Calculated properties

When Zn2SbI (I-42d) is calculated with r2SCAN+rVV10, the net moment is 0.00 μB per atom.
We ran r2SCAN meta-GGA on Y4Ir3 (I-43d) and found that its net moment is 0.00 μB per atom.
We ran r2SCAN+rVV10 on CsCdBi (P4/nmm) and found that its net moment is 0.00 μB per atom.
When Ba3V6O17(O2) (P1) is calculated with r2SCAN0, the net moment is 0.00 μB per atom.
When GdBi16CrGe14Te48 (P31m) is calculated with r2SCAN+rVV10 (remark: the magnetic order is undecided), the net moment is 0.12 μB per atom.
We ran r2SCAN meta-GGA on tin(II) phosphite (SnHPO3) (Cmce) and found that its net moment is 0.00 μB per atom.
When NiAl16Hf7O40 (P1) is calculated with r2SCAN0, the net moment is 0.06 μB per atom.
When SnSi (F-43m) is calculated with r2SCAN+rVV10, the net moment is 0.00 μB per atom.
When Sr15Ti16SnO48 (Fmm2) is calculated with HSE06 hybrid DFT, the net moment is 0.00 μB per atom.
When CaCdIn4Se4S4 (F-43m) is calculated with r2SCAN+rVV10, the net moment is 0.00 μB per atom.
We ran r2SCAN meta-GGA on KPb7Mo8O32 (I-4) and found that its net moment is 0.00 μB per atom.
We ran r2SCAN+rVV10 on BaMgTe2 (R-3m) and found that its net moment is 0.00 μB per atom.
We ran r2SCAN meta-GGA on ErAgSe2 (P212121) (remark: 4f moments left out) and found that its net moment is 0.00 μB per atom.
When CaYAlTiO6 (P-1) is calculated with r2SCAN meta-GGA, the net moment is 0.00 μB per atom.
We ran r2SCAN meta-GGA on Bi3Ga5O12 (P1) and found that its net moment is 0.00 μB per atom.
We ran r2SCAN meta-GGA on SrSi6N8 (Pmn21) and found that its net moment is 0.00 μB per atom.